According to rev-vdW-DF2, the reaction NiCp(NO)* → Ni(cyclo[CCHCHCHCH])(NO)* + H* on Si-terminated NiSi2(111) precovered with 15.6 Si per nm² (1.15 nm² surface supercell) (remark: the surface itself rearranges) has a breaking C-H bond distance at the TS of 1.68 angstrom, a ν_imag of the transition state (magnitude, slab frozen) of 1085 1/cm, a net atomic Bader charges summed over the adsorbate in the transition state of -2.49 e and a ΔZPE‡ (forward) of -0.20 eV.
According to rev-vdW-DF2, the reaction Ir(MeCp)(chd)* → Ir(cyclo[CH2CHCHCHCHCH])(MeCp)* + H* on Ir(211) precovered with 7.7 NH per nm² (1.82 nm² cell, chd: 1,3-cyclohexadiene) (remark: the barrier may be far too high, as the path may not begin at the reactant's lowest pose; the barrier may be too low, as DFT didn't follow the whole path; DFT didn't follow the whole path) has a breaking C-H bond distance at the TS of 1.68 angstrom, a ν_imag of the transition state (magnitude, slab frozen) of 546 1/cm, a net atomic Bader charges summed over the adsorbate in the transition state of -0.16 e and a ΔZPE‡ (forward) of -0.20 eV.
At the rev-vdW-DF2 level, the reaction Ru(CH2CHCHCH2)(CO)3* → Ru(CH2CHCHCH)(CO)3* + H* on Ru(0001) precovered with 10.1 O per nm² (1.59 nm² cell) shows a breaking C-H bond distance at the TS of 1.59 angstrom, a ν_imag of the transition state (magnitude, slab frozen) of 842 1/cm, a net atomic Bader charges summed over the adsorbate in the transition state of -0.29 e and a ΔZPE‡ (forward) of -0.15 eV.
According to rev-vdW-DF2, the reaction TiCp2* → Ti(cyclo[CCHCHCHCH])(Cp)* + H* on Si/Ti-terminated C54-TiSi2(131) (axes a < b < c) has a breaking C-H bond distance at the TS of 1.61 angstrom, a ν_imag of the transition state (magnitude, slab frozen) of 820 1/cm, a net atomic Bader charges summed over the adsorbate in the transition state of -0.42 e and a ΔZPE‡ (forward) of -0.16 eV.
According to rev-vdW-DF2, the reaction Rh(EtCp)(cod)* → Rh(cyclo[CH2CH2CHCHCH2CHCHCH])(EtCp)* + H* on Rh(111) precovered with 7.6 O per nm² (1.57 nm² cell, cod: 1,5-cyclooctadiene) (remark: the layer has a lower arrangement that the search missed; the layer rearranges into a higher form than its reference, and a lower one may exist; the search may have missed a lower arrangement of the layer) has a breaking C-H bond distance at the TS of 1.55 angstrom, a ν_imag of the transition state (magnitude, slab frozen) of 841 1/cm, a net atomic Bader charges summed over the adsorbate in the transition state of 0.50 e and a ΔZPE‡ (forward) of -0.22 eV.
According to rev-vdW-DF2, CH3OH* → CH2OH* + H* on Mo(110) precovered with 5.3 Cl/nm² (1.12 nm² surface supercell) (remark: the barrier may be too high, as the path starts above the reactants' lowest state) has a breaking C-H bond distance at the TS of 1.48 angstrom, a ν_imag of the transition state (magnitude, slab frozen) of 1062 1/cm, a net atomic Bader charges summed over the adsorbate in the transition state of -0.33 e and a ΔZPE‡ (forward) of -0.19 eV.
According to rev-vdW-DF2, the reaction Hf(CH3O)(MeCp)2(CH3)* → Hf(CH3O)(MeCp)2(CH2)* + H* on Si-terminated HfSi(210) (axes b < c < a) has a breaking C-H bond distance at the TS of 1.77 angstrom, a ν_imag of the transition state (magnitude, slab frozen) of 1023 1/cm, a net atomic Bader charges summed over the adsorbate in the transition state of -0.68 e and a ΔZPE‡ (forward) of -0.19 eV.
At the rev-vdW-DF2 level, cyclo[CCHCH2CH2CHCHCHCH]* → cyclo[CCHCH2CHCHCHCHCH]* + H* on Al/Cu-terminated θ-CuAl2(101) (remark: the barrier may be too low, as DFT didn't follow the whole path) shows a breaking C-H bond distance at the TS of 1.73 angstrom, a ν_imag of the transition state (magnitude, slab frozen) of 519 1/cm, a net atomic Bader charges summed over the adsorbate in the transition state of -1.83 e and a ΔZPE‡ (forward) of -0.18 eV.